{"formula": "wurtzite zinc oxide", "case": "complex of a substitutional copper impurity at the zinc site and a substitutional indium impurity at the zinc site, charge +1, spin 1/2, about C1 symmetry, nucleus: O with 1 Cu at 1.91 Å and 3 Zn at 1.95 to 2.01 Å, 1.91 Å from the atom with the most spin", "xc": "r2SCAN on HSE06 geometries", "remark": "the sign means little, as η is near 1", "quadrupole coupling eQVzz/h of ¹⁷O [MHz]": -1.22}
{"formula": "zirconium silicate", "sg": "I41/amd", "case": "complex of a substitutional lanthanum impurity at the zirconium site and the oxygen vacancy, charge 0, spin 1/2, about Cs symmetry, nucleus: O with 1 Si at 1.63 Å and 2 Zr at 2.13 to 2.34 Å, 3.3 Å from the atom with the most spin, mean of 2 alike", "xc": "PBEsol on HSE06 geometries", "remark": "this charge is never the stable one; the sign means little, as η is near 1", "quadrupole coupling eQVzz/h of ¹⁷O [MHz]": -2.67}
{"formula": "alpha-alumina", "case": "substitutional osmium impurity at the aluminum site, charge 0, spin 1/2, about C3 symmetry, nucleus: O with 4 Al at 1.84 to 1.98 Å, 3.85 Å from the atom with the most spin, mean of 3 alike", "xc": "r2SCAN on HSE06 geometries", "quadrupole coupling eQVzz/h of ¹⁷O [MHz]": 2.16, "net spin on the atom (in its Voronoi cell) [electrons]": 0.002}
{"formula": "ferroelectric orthorhombic hafnium oxide", "case": "complex of a substitutional tantalum impurity at the hafnium site and a substitutional yttrium impurity at the hafnium site, charge +1, spin 1/2, about C1 symmetry, nucleus: O with 3 Hf at 2.05 to 2.28 Å, 2.38 Å from the atom with the most spin", "xc": "r2SCAN on HSE06 geometries", "remark": "the electron may be partly the host's own", "quadrupole coupling eQVzz/h of ¹⁷O [MHz]": -4.22, "net spin on the atom (in its Voronoi cell) [electrons]": 0.273}
{"formula": "rutile titanium dioxide", "sg": "P42/mnm", "case": "substitutional yttrium impurity at the titanium site, charge 0, spin 1/2, about C1 symmetry, nucleus: O with 3 Ti at 1.95 to 1.99 Å, 2.73 Å from the atom with the most spin", "xc": "PBEsol on HSE06 geometries", "remark": "the sign means little, as η is near 1", "quadrupole coupling eQVzz/h of ¹⁷O [MHz]": 0.90}
{"formula": "monoclinic zirconia", "case": "complex of a substitutional hafnium impurity at the zirconium site and a substitutional magnesium impurity at the zirconium site, charge -1, spin 1/2, about C1 symmetry, nucleus: O with 1 Hf at 2.05 Å and 2 Zr at 2.08 to 2.21 Å, 2.68 Å from the atom with the most spin", "xc": "HSE06 hybrid DFT", "remark": "this charge is never the stable one; the sign means little, as η is near 1", "quadrupole coupling eQVzz/h of ¹⁷O [MHz]": -1.33, "field-gradient asymmetry η": 0.99}
{"formula": "tetragonal strontium titanate", "sg": "I4/mcm", "case": "substitutional technetium impurity at the titanium site, charge 0, spin 3/2, about C1 symmetry, nucleus: O with 2 Ti at 1.90 to 2.01 Å and 2 Sr at 2.67 to 2.70 Å, 4.3 Å from the atom with the most spin, mean of 4 alike", "xc": "r2SCAN on HSE06 geometries", "remark": "some of the distortion may be the host's own", "quadrupole coupling eQVzz/h of ¹⁷O [MHz]": -0.86, "net spin on the atom (in its Voronoi cell) [electrons]": 0.005}
{"formula": "HZO", "sg": "Pc", "case": "complex of a substitutional fluorine impurity at the oxygen site and a substitutional gallium impurity at the hafnium site, polar orthorhombic phase, Hf and Zr in alternate (001) planes, charge -1, spin 1/2, on the O site with 2 Hf and 1 Zr at a mean 2.11 Å, about C1 symmetry, nucleus: O with 1 Ga at 2.00 Å and 2 Zr at 2.01 to 2.12 Å, 2.0 Å from the atom with the most spin", "xc": "r2SCAN on HSE06 geometries", "remark": "this charge is never the stable one", "quadrupole coupling eQVzz/h of ¹⁷O [MHz]": -2.43, "net spin on the atom (in its Voronoi cell) [electrons]": 0.043}
{"formula": "bixbyite In2O3", "sg": "Ia-3", "case": "Ag on In's site, charge -1, spin 1/2, on the In site with 6 O at a mean 2.19 Å, about C2 symmetry, nucleus: O with 1 Ag at 2.12 Å and 3 In at 2.15 to 2.20 Å, 2.12 Å from the atom with the most spin, mean of 2 alike", "xc": "DD-PBE0 on HSE06 geometries", "remark": "the sign means little, as η is near 1", "quadrupole coupling eQVzz/h of ¹⁷O [MHz]": -1.93}
{"formula": "cubic yttrium oxide", "case": "complex of a substitutional silicon impurity at the yttrium site and the oxygen vacancy, charge 0, spin 1/2, on the Y site with 6 O at a mean 2.28 Å, about C1 symmetry, nucleus: O with 4 Y at 2.24 to 2.31 Å, 3.48 Å from the atom with the most spin", "xc": "r2SCAN on HSE06 geometries", "remark": "this charge is never the stable one", "quadrupole coupling eQVzz/h of ¹⁷O [MHz]": -0.82, "net spin on the atom (in its Voronoi cell) [electrons]": 0.035}
{"formula": "α-quartz silica", "case": "complex of a substitutional magnesium impurity at the silicon site and interstitial sodium, charge 0, spin 1/2, about C1 symmetry, nucleus: O with 1 Si at 1.64 Å, 1 Mg at 1.97 Å and 1 Na at 2.46 Å, with the most spin", "xc": "r2SCAN on HSE06 geometries", "quadrupole coupling eQVzz/h of ¹⁷O [MHz]": -7.27, "net spin on the atom (in its Voronoi cell) [electrons]": 0.493}
{"formula": "rutile germanium dioxide", "case": "substitutional molybdenum impurity at the germanium site, charge 0, spin 1, about D2h symmetry, nucleus: O with 2 Ge at 1.86 to 1.88 Å and 1 Mo at 1.99 Å, 1.99 Å from the atom with the most spin, mean of 4 alike", "xc": "r2SCAN on HSE06 geometries", "quadrupole coupling eQVzz/h of ¹⁷O [MHz]": 5.55, "net spin on the atom (in its Voronoi cell) [electrons]": 0.067}